Calculations on a Tl substitutional on Al in ScFe2Al4 [I4/mmm] (1 in 16) with DFT (PBEsol) yield a substitution energy of 1.60 eV.
Calculations on a Ga substitutional on Zn in ZnIn2SnAs4 [I-42m] (1 in 4) with r2SCAN+SOC (remark: doubtful: it includes the strain energy of another functional's geometry) yield a substitution energy of 0.48 eV.
With MACE-MPA-0 (machine-learned potential), we obtain for a Co substitutional on Ni in Pt2Ni2GeSi [P4mm] (1 in 8) a substitution energy of 0.28 eV.
Calculations on an Er substitutional on Lu in fergusonite LuNbO4 (1 in 4) with MS-B86bl (remark: doubtful: it includes the strain energy of another functional's geometry) yield a substitution energy of -0.23 eV.